## InAl2As3 (space group P3m1)
LDA results
electron effective mass: 0.07 electron masses

## c-boron phosphide, -4.5% (111) biaxial strain, out-of-plane dimension fixed
PBEsol results
electron effective mass: 0.35 electron masses
experiment: unstrained BP (zincblende, F-43m): electron mass 0.67 m_e (300 K)

## AlB$_{2}$N$_{2}$P (space group No. 119), +2.4% equibiaxial strain in (001)
PBE results
electron effective mass: 0.38 electron masses

## GaAl$_{2}$BN$_{4}$ (space group No. 121), +0.8% equibiaxial strain in (100)
revTPSS results
electron effective mass: 0.39 electron masses

## wurtzite copper(I) iodide
PBE results
electron effective mass: 0.15 electron masses
experiment: CuI (cubic (Td)): electron mass 0.3 m_e (single crystal)

## titanium dioxide-II
PBEsol results
remark: doubtful
electron effective mass: 1.95 electron masses
experiment: TiO2 (anatase, I41/amd): electron mass 1 m_e (smallest effective mass, slightly oxygen-deficient)

## B1 sodium iodide, at 1.5 GPa
PBE results
electron effective mass: 0.27 electron masses

## cubic perovskite cesium calcium bromide (space group No. 221)
PBE+D3(BJ)+SOC results
electron effective mass: 0.33 electron masses

## tetragonal lead titanate, +2% equibiaxial strain in (001)
PBE results
remark: doubtful
electron effective mass: 0.80 electron masses

## antifluorite rubidium selenide (space group No. 225), at 1 GPa
PBEsol+D3+SOC results
electron effective mass: 0.31 electron masses

## B1 potassium bromide
r2SCAN results
electron effective mass: 0.39 electron masses
experiment: electron mass 0.7 m_e (polaron, cyclotron resonance)

## ZrSiC$_{2}$ (space group No. 160)
r2SCAN results
electron effective mass: 0.51 electron masses

## NaNO2 (space group Imm2), +1% biaxial strain in the (010) plane, other dimensions held
r2SCAN results
electron effective mass: 2.70 electron masses

## InGa3P4 (space group I-42m), on the lattice of InGa3As4
r2SCAN results
electron effective mass: 0.07 electron masses

## AlBP$_{2}$ (space group No. 156), +0.5% equibiaxial strain in (11$\bar{2}$0)
PBEsol results
remark: doubtful: the gap is so narrow that the bands may be inverted
electron effective mass: 0.28 electron masses

## ScGaAl$_{2}$N$_{4}$ (space group No. 99)
PW91 results
remark: doubtful
electron effective mass: 0.24 electron masses